crystal & symmetry & case & experiment & functional & result \\
\hline
orthorhombic AgI$_{2}$Na & Pmn2$_{1}$, no. 31 & - & - & r²SCAN & magnetic moment 0.00 μB/atom \\
monoclinic MgO$_{8}$Ti$_{2}$Zn$_{3}$ & Cc, no. 9 & - & - & at 0 K, r2SCAN & largest clamped Pockels coefficient r 58.11 pm/V; clamped n³r in the best direction 642.2 pm/V; largest clamped n³r over the permittivity along the field 5.99 pm/V \\
cubic Li$_{4}$O$_{5}$S & F-43m, no. 216 & - & - & r2SCAN+D4 & formation energy -1.97 eV/atom \\
hexagonal Ag$_{2}$O & - & - & Ag2O (Pn-3m): formation enthalpy -31.1 kJ/mol (298.15 K) & r²SCAN & formation energy -0.04 eV/atom \\
cubic CaHg$_{2}$Na & Fm-3m, no. 225 & - & - & r²SCAN & resistivity at 300 K 19.9 μΩ cm \\
tetragonal Cu$_{2}$Sc & I4/mmm, no. 139 & - & - & r2SCAN+rVV10, for the best-conducting or the mean polarisation & energy of the lowest plasmon for the best-conducting or the mean polarisation 12.99 eV \\
tetragonal CaNi$_{2}$Si$_{2}$ & I4/mmm, no. 139 & - & - & r²SCAN & width of the hyperbolic range of photon energy 0.00 eV; lightness L* 72; least plasma energy over polarisations 5.46 eV; plasmonic quality −ε1/ε2 at 532 nm 0.14; reflectance at 532 nm 41 %; transmittance of daylight through a film 10 nm thick 45 % \\
beta-HfIN & - & - & - & a calculation of effective masses (r2SCAN on HSE06+D3's structure, without spin-orbit coupling) & mean hole mass 0.77 mₑ; density-of-states mass of the electrons 2.99 mₑ; electron mass in the lightest direction 0.62 mₑ; electron mass in the heaviest direction 9.82 mₑ; electrons' distance to the next band at their edge 1.38 eV; density-of-states mass of the holes 1.41 mₑ \\
monoclinic O$_{13}$Rb$_{2}$Ti$_{6}$ & C2/m, no. 12 & - & - & r²SCAN & volume 15.5 Å³/atom \\
tetragonal B$_{3}$Li & I-4m2, no. 119 & - & - & r²SCAN & volume 7.8 Å³/atom \\
hexagonal LiPSn & P6$_{3}$mc, no. 186 & - & - & r²SCAN & magnetic moment 0.00 μB/atom \\
Ge2TeSe & R3m & - & - & r2SCAN+rVV10 & magnetic moment 0.00 μB/atom \\
monoclinic Cs$_{2}$LiPS$_{4}$ & C2/c, no. 15 & temperature: 300, mass of: P, mass: 181.0 & - & Boltzmann equation in r2SCAN, with P's mass set to 181 & share of the lattice thermal conductivity that is tunnelling between modes at 300 K by the Boltzmann equation in r2SCAN, with one element's mass changed 19 %; share of the heat-carrying phonons' scattering that is by four-phonon collisions at 300 K by the Boltzmann equation in r2SCAN, with one element's mass changed 18 %; free path beyond which half of the heat is carried at 300 K by the Boltzmann equation in r2SCAN, with one element's mass changed 8.0 nm \\
L-SbOF & Pnma & - & - & r2SCAN+D4 & formation energy -1.93 eV/atom \\
tetragonal F$_{5}$PdRb$_{3}$ & P4/mbm, no. 127 & - & - & HSE & calculated least direct gap 4.73 eV \\
orthorhombic CN$_{2}$Pb & Pnma, no. 62 & - & - & r²SCAN & electronic permittivity 5.75 \\